Calculated properties

Within DFT-r2SCAN, V_Al near the interfaces of SiO$_2$ on polar-terminated Al$_{0.25}$Ga$_{0.75}$N (5.9 Å deep in Al$_{0.25}$Ga$_{0.75}$N, measured from interface 1 (metal-polar (0001) face of Al$_{0.25}$Ga$_{0.75}$N against SiO$_2$), 4 N neighbours) (remark: one site in one model; the defect moves or rebonds away from this site; not converged with the cell's size; an unsure charge correction; a broken-symmetry spin state; the same calculation in HSE06 missed its lab check) is found to have an effective electron correlation energy, U_eff, of the defect in charge state +2 of -0.39 eV. C_i near the SiO$_2$/Si$_3$N$_4$ interface (1.3 Å into the amorphous SiO2 from interface 2, bonded to 1 N + 1 O + 1 Si at charge +2, bonded to 1 O + 2 Si at charge -2) was studied in TASK (remark: one site in one model; the defect moves or rebonds away from this site; its depth differs with its charge; the same calculation in HSE06 missed its lab check), where its effective electron correlation energy, U_eff, of the defect in charge state +1 equals -1.60 eV and its effective electron correlation energy, U_eff, of the defect in charge state 0 equals 3.58 eV. extra In atom at an interstitial site near the amorphous Al$_2$O$_3$/amorphous InGaZn$_4$O$_7$ interface (4.6 Å into the amorphous Al2O3 from interface 1, bonded to 5 O at charge +3, bonded to 1 Al + 3 O at charge +1) was studied in DFT-r2SCAN (remark: one site in one model; includes a wider rearrangement of the stack; not converged with the cell's size; the same calculation in HSE06 missed its lab check), where its effective electron correlation energy, U_eff, of the defect in charge state +2 equals -1.22 eV. Within DFT-r2SCAN, silicon on the carbon site near the interface of SiO$_2$ with the polar faces of 4H-SiC (model 3) (depth 0.5 Å in 4H-SiC from interface 2, C-face (000$\bar{1}$) 4H-SiC/SiO$_2$, 4-fold Si-coordinated site) (remark: one site in one model; includes a wider rearrangement of the stack; not converged with the cell's size; the same calculation in HSE06 missed its lab check) is found to have an effective electron correlation energy, U_eff, of the defect in charge state +1 of 1.29 eV. Within DFT-r2SCAN, N replacing O near the interface between an Al$_2$O$_3$ overlayer and Al$_{0.25}$Ga$_{0.75}$N(0001) (2.9 Å inside the a-Al$_2$O$_3$ layer, measured from interface 2 with the N-face (000$\bar{1}$) of Al$_{0.25}$Ga$_{0.75}$N, site bonded to 3 Al atoms) (remark: one site in one model; its depth differs with its charge; the same calculation in HSE06 missed its lab check) is found to have an effective electron correlation energy, U_eff, of the defect in charge state 0 of 1.76 eV. Within TASK, an As vacancy near the HfO$_2$/In-terminated InAs(001) interface (d = 8.1 Å from interface 1 on the InAs side, upper InAs (001) face with cation termination contacting HfO$_2$, 4×In coordination) (remark: one site in one model; includes a wider rearrangement of the stack; not converged with the cell's size; the same calculation in HSE06 missed its lab check) is found to have an effective electron correlation energy, U_eff, of the defect in charge state -2 of -0.25 eV. V_N near the a-Al$_2$O$_3$/a-Si$_3$N$_4$ interface (site in the amorphous Si$_3$N$_4$ film, 5.2 Å off interface 2, CN = 3 (Si)) was studied in DFT-HSE06 (remark: one site in one model; this method missed its lab check), where its effective electron correlation energy, U_eff, of the defect in charge state +1 equals 2.23 eV, its effective electron correlation energy, U_eff, of the defect in charge state 0 equals -0.35 eV and its effective electron correlation energy, U_eff, of the defect in charge state -1 equals 1.11 eV. interstitially incorporated C close to where the Al$_2$O$_3$ film meets the 4H-SiC(0001) substrate (3.1 Å deep in amorphous Al$_2$O$_3$, counted from interface 1 (Si face (0001) of 4H-SiC), coordinated by 1 Al and 2 O at charge +2, by 4 Al at charge -4) was studied in DFT-HSE06 (remark: one site in one model; includes a wider rearrangement of the stack; the defect moves or rebonds away from this site; not converged with the cell's size; its depth differs with its charge; this method missed its lab check), where its effective electron correlation energy, U_eff, of the defect in charge state -3 equals 0.88 eV. Within TASK, interstitial H near the interface of SiO2 on Si0.75Ge0.25(110) strained to Si (2.2 Å into the Si0.75Ge0.25 from interface 1, bonded to 2 Si at charge +1, bonded to 1 Si at charge -1) (remark: one site in one model; the same calculation in HSE06 missed its lab check) is found to have an effective electron correlation energy, U_eff, of the defect in charge state 0 of 0.56 eV. V_Ga near the interface of pseudomorphic Al$_{0.5}$Ga$_{0.5}$N on GaN(0001) (3.5 Å into Al$_{0.5}$Ga$_{0.5}$N from interface 2, the N-polarity (000$\bar{1}$) surface of GaN adjoining Al$_{0.5}$Ga$_{0.5}$N, 4 N first neighbours) was studied in DFT-r2SCAN (remark: one site in one model; the defect moves or rebonds away from this site; a broken-symmetry spin state; the same calculation in HSE06 missed its lab check), where its effective electron correlation energy, U_eff, of the defect in charge state +2 equals -1.02 eV and its effective electron correlation energy, U_eff, of the defect in charge state +1 equals 0.64 eV. interstitial H near the interface of HfO2 on GaN(0001) (1.2 Å into the GaN from interface 1, the Ga face, (0001), of GaN against HfO2, bonded to 1 N at charge +1, bonded to 1 Ga + 1 Hf at charge -1) was studied in TASK (remark: one site in one model; includes a wider rearrangement of the stack; the H stays a proton, with its electrons on the stack's own atoms; its depth differs with its charge; the same calculation in HSE06 missed its lab check), where its effective electron correlation energy, U_eff, of the defect in charge state 0 equals -2.06 eV. Within DFT-HSE06, Hf-for-Si substitution near the HfO$_2$/Si(001) interface (2.7 Å into the Si from interface 2, the lower (001) face of Si against HfO2, at a site bonded to 4 Si) (remark: one site in one model; not converged with the cell's size) is found to have an effective electron correlation energy, U_eff, of the defect in charge state 0 of 1.41 eV. extra O atom at an interstitial site near the amorphous ZrO$_2$/amorphous Al$_2$O$_3$ interface (d = 4.4 Å into a-ZrO$_2$ (interface 2), coordination 2 O + 1 Zr for charge +2 and 3 Zr for charge -2) was studied in DFT-r2SCAN (remark: one site in one model; the same calculation in HSE06 missed its lab check), where its effective electron correlation energy, U_eff, of the defect in charge state +1 equals 0.72 eV and its effective electron correlation energy, U_eff, of the defect in charge state 0 equals 0.61 eV. O_i at the SiO$_2$/GaN interface for both polarities of GaN (5.1 Å into the GaN from interface 2, the N face, (000-1), of GaN against SiO2, bonded to 4 Ga at charge +2, bonded to 3 Ga at charge -2) was studied in DFT-HSE06 (remark: one site in one model; this method missed its lab check), where its effective electron correlation energy, U_eff, of the defect in charge state -1 equals -1.29 eV. Within HSE06 (relaxed in HSE06), an interstitial O$_2$ molecule in a-GaZnO with Ga:Zn = 1:1 (adjacent to a void, where the 0 charge state is a spin-triplet O$_2$ molecule with one O coordinated to Zn at 2.33 Å and the other to no cation) (remark: a learned potential made the glass; not checked against measurements, and a related check on crystals missed; one site in one model; includes a lasting rearrangement of the glass) is found to have an effective correlation energy U of 0.56 eV. amorphous indium gallium zinc oxide (In:Ga:Zn = 1:3:6 in atomic ratio) with interstitial oxygen (at a site where it relaxes in charge state 0 to a peroxide ion, with O–Zn bonds of 1.96 and 1.98 Å on one O and 2.01 and 2.07 Å on the other) was studied in DFT-r2SCAN (remark: a learned potential made the glass; not checked against measurements, and a related check on crystals missed; a single hole may be bound too weakly; one site in one model; includes a lasting rearrangement of the glass), where its effective correlation energy U equals 0.19 eV. an O vacancy near the interface of Al2O3 on As-terminated In0.5Ga0.5As(001) (1.3 Å into the amorphous Al2O3 from interface 2, the lower As-terminated (001) face of In0.5Ga0.5As against Al2O3, at a site bonded to 3 Al) was studied in HISS (remark: one site in one model; includes a wider rearrangement of the stack; not converged with the cell's size; a lower structure may be missing; the same calculation in HSE06 missed its lab check), where its effective electron correlation energy, U_eff, of the defect in charge state +1 equals -1.61 eV. extra O atom at an interstitial site near the amorphous HfO$_2$/amorphous In$_2$O$_3$ interface (a-In$_2$O$_3$ side, 1.4 Å from interface 1, nearest neighbors 2 In and 1 O (q = +2), 4 In (q = -2)) was studied in HISS (remark: one site in one model; not converged with the cell's size; its depth differs with its charge; the same calculation in HSE06 missed its lab check), where its effective electron correlation energy, U_eff, of the defect in charge state 0 equals 1.47 eV. Within DFT-HSE06, V_P near the interface of pseudomorphic In$_{0.5}$Ga$_{0.5}$P on GaAs(001) (d$_{int}$ = 0.7 Å in In$_{0.5}$Ga$_{0.5}$P (interface #1), 1NN shell: 3 Ga, 1 In) (remark: one site in one model; includes a wider rearrangement of the stack; not converged with the cell's size; this method missed its lab check) is found to have an effective electron correlation energy, U_eff, of the defect in charge state -2 of -0.03 eV. Within HISS, Ga_As defect near the interface between Al$_2$O$_3$ and As-terminated GaAs(001) (1.5 Å into the GaAs from interface 2, the lower As-terminated (001) face of GaAs against Al2O3, at a site bonded to 1 Al + 1 As + 2 Ga) (remark: one site in one model; includes a wider rearrangement of the stack; the same calculation in HSE06 missed its lab check) is found to have an effective electron correlation energy, U_eff, of the defect in charge state -1 of 0.21 eV. Within DFT-HSE06, O interstitial close to the Si(001)/Si$_4$O$_5$N$_2$ interface (0.1 Å from interface 1 in a-Si$_4$O$_5$N$_2$, bonded to 2 Si for q = 0 and to 2 Si for q = -2) (remark: one site in one model; its rebonding leaves an atom further out short of a bond; this method missed its lab check) is found to have an effective electron correlation energy, U_eff, of the defect in charge state -1 of -3.25 eV. Within DFT-r2SCAN, H_i near the SiO$_2$/Si$_{0.5}$Ge$_{0.5}$(001) interface, Si$_{0.5}$Ge$_{0.5}$ coherently strained to Si (0.4 Å from interface 2 in a-SiO$_2$, bonded to 1 Si for q = +1 and to 1 Si for q = -1) (remark: one site in one model; includes a wider rearrangement of the stack; its rebonding leaves an atom further out short of a bond; its depth differs with its charge; the same calculation in HSE06 missed its lab check) is found to have an effective electron correlation energy, U_eff, of the defect in charge state 0 of 0.28 eV. Within TASK, Au on Si's site near the interface of pseudomorphic Si0.75Ge0.25 on Si(001) (2.0 Å into the Si from interface 1, at a site bonded to 4 Si) (remark: one site in one model) is found to have an effective electron correlation energy, U_eff, of the defect in charge state +1 of 0.34 eV, an effective electron correlation energy, U_eff, of the defect in charge state 0 of 0.28 eV and an effective electron correlation energy, U_eff, of the defect in charge state -1 of 0.59 eV. V_Al near the Al$_{0.25}$Ga$_{0.75}$N/GaN(0001) interface, with the Al$_{0.25}$Ga$_{0.75}$N pseudomorphic (6.1 Å into Al$_{0.25}$Ga$_{0.75}$N from interface 2, the N-polarity (000$\bar{1}$) surface of GaN adjoining Al$_{0.25}$Ga$_{0.75}$N, 4 N first neighbours) was studied in DFT-r2SCAN (remark: one site in one model; the defect moves or rebonds away from this site; the same calculation in HSE06 missed its lab check), where its effective electron correlation energy, U_eff, of the defect in charge state +3 equals 0.84 eV.